Calculated properties

Formula	System	Method	Remark	¹⁷O quadrupolar coupling constant C_Q [MHz]	Quadrupolar asymmetry
InGaZnO4 (amorphous, low density, 5.53 g/cm³)	O atom (bonded to 2 In and 1 Ga; 3.05 Å from the defect) at interstitial H (charge -1; as a hydroxyl; nearest metals Ga at 2.6 Å, Ga at 2.7 Å, Zn at 2.8 Å, In at 2.9 Å and In at 3.0 Å)	DFT-r2SCAN	such values missed their lab check; a learned potential made the glass; metals trap two of the electrons, and in HSE06 such forms are almost never as stable as charge +1; includes a lasting rearrangement of the glass	4.85	0.22